MgPt<sub>2</sub>In (I4/mmm, No. 139)
functional: PET-OMat-S (machine-learned potential)
arithmetic mean of the Voigt and Reuss shear moduli: 51.78 GPa
Young's modulus (Voigt–Reuss–Hill average): 137.7 GPa
elastic constant C<sub>11</sub>: 184.1 GPa
elastic constant C<sub>12</sub>: 90.04 GPa
elastic constant C<sub>13</sub>: 120.9 GPa
elastic constant C<sub>33</sub>: 189.7 GPa

CuIrS<sub>2</sub>(010) (P2<sub>1</sub>/m, No. 11), 12.5 Å film
functional: r²SCAN
electron affinity (EA): 4.9 eV

Zr2Ni2Ag (P4/mbm), (101) surface, 8.9 Å film
functional: GGA-PBEsol
work function φ: 3.6 eV

Ba<sub>3</sub>SrRh<sub>4</sub>Co<sub>4</sub>Sn<sub>8</sub> (I4mm, No. 107)
functional: HSE06
E<sub>f</sub>: -0.3 eV/atom

PdAu<sub>9</sub>Ag<sub>2</sub> (P4/mmm, No. 123), Ga substituting for Au (site 3 of 4), 1 in 36
functional: r²SCAN
average DOS within approximately ±0.4 eV of the Fermi level: 0.274 states/eV per atom

Hf<sub>6</sub>ZrNbN<sub>8</sub> (C2, No. 5)
functional: PET-OMat-S (machine-learned potential)
E<sub>f</sub>: -1.7 eV/atom

La<sub>5</sub>ZrZn<sub>6</sub>Sn<sub>6</sub> (P-31m, No. 162), middle pair
functional: HSE06
average DOS within approximately ±0.4 eV of the Fermi level: 0.314 states/eV per atom

RbLiZnO<sub>2</sub>(100) (I-4m2, No. 119), 3.5 Å film
functional: HSE06
theoretical minimum direct energy gap: 3.240 eV